DFT results

Compound  Symmetry  System  experiment  Method  Remark  Result
Cu2Na4PSb  No. 38  -  -  an optimally tuned hybrid (PBE-based)  -  tuned short-range Fock exchange fraction α 33.8 %; spread of the WF selected for tuning 3.78 Å²
silver metasilicate (Ag2SiO3)  No. 15  -  -  r²SCAN  -  formation enthalpy -1.6 eV/atom
BeCu12Hg5In12S30  No. 8  -  -  r2SCANh  -  magnetic moment per atom 0.0 μB per atom
AlHfMg4Pd4  No. 65  (010) surface plane, sites: 2  -  the study of adsorption in the RPA (on RPBE's orbitals and structures)  -  E(top) − E(best other site) for H in the RPA 0.22 eV
Be2Ni3  No. 166  interstitial C atom  -  GGA-PBEsol  -  binding energy of a single interstitial C atom -1.97 eV; V(host + one C atom) − V(host) 6.3 Å^3; C-induced change in net cell magnetic moment (one atom added) 0.00 μ_B
AgAl3Au2O6  No. 12  -  -  r²SCAN  -  density ρ 8.47 g/cc; signed distance to the hull of all other phases (positive above) 3 meV atom⁻¹; cohesive energy (E_coh) 5.26 eV/atom
Na9Ir8O24  P-1  -  -  r²SCAN  -  average volume per atom 12 Å³ per atom
Cs2KS8TlW2  No. 26  -  -  HSE06+D3  -  computed minimum direct band gap 2.87 eV; density ρ 4.63 g/cc
Pd5Ra  No. 62  -  -  r²SCAN  -  average volume per atom 21 Å³ per atom
Pd17Sr7  No. 215  -  -  r²SCAN  -  density ρ 8.51 g/cc; signed distance to the hull of all other phases (positive above) 9 meV atom⁻¹; cohesive energy (E_coh) 4.02 eV/atom; Fermi-level density of states 0.44 per eV per atom
ruthenium tetroxide (RuO4)  No. 15  -  formation enthalpy -240 kJ/mol (monoclinic, 298 K)  r²SCAN  -  formation enthalpy -0.7 eV/atom
vanadyl molybdate (VMoO5)  No. 12  -  -  r2SCAN+U  the magnetic order is undecided  magnetic moment per atom 0.1 μB per atom
Sc3GaAs4  P-43m  -  -  G0W0 from r2SCAN (with r2SCAN's spin-orbit coupling added)  -  computed lowest direct energy gap at the G0W0 level including spin–orbit interaction 1.72 eV; computed offset of the smallest direct gap above the band gap in G0W0 with SOC 0.14 eV
Ca2Ge3Mg2O12Th  No. 73  -  -  r²SCAN  -  average volume per atom 12 Å³ per atom
GeSbTe  P3m1  -  -  r2SCAN+rVV10  -  density ρ 6.20 g/cc; signed distance to the hull of all other phases (positive above) 50 meV atom⁻¹; cohesive energy (E_coh) 3.13 eV/atom
CdIn4S4Se4Zn  No. 81  (110) surface plane  -  r2SCAN+rVV10  -  surface formation energy 0.7 J m-2
BaNaSb  No. 189  -  -  HSE  -  computed minimum direct band gap 1.37 eV; computed electronic band gap Eg with SOC included 1.24 eV
BeGaN3Si  No. 21  (101) surface plane  -  r²SCAN  -  surface formation energy 2.4 J m-2
Hg2K4PoSe  No. 38  -  -  HSE  -  computed band-gap energy 0.3 eV
Ag3K3Na2O12Sn4  No. 12  (13-3) surface plane  -  r²SCAN  -  surface formation energy 0.8 J m-2
(C16H17ONSe)(C16H17O2N)  No. 1  (-111) surface plane  -  r2SCAN+D4  -  surface formation energy 0.1 J m-2
6H-perovskite Ba3O9Ru2Zn  -  -  -  HSE  -  computed band-gap energy 2.7 eV
Pd4Te  No. 43  -  -  r²SCAN  -  modulus of rigidity 22 GPa; E-modulus 62 GPa
Al2SrZn3  No. 62  -  -  r²SCAN  -  magnetic moment per atom 0.0 μB per atom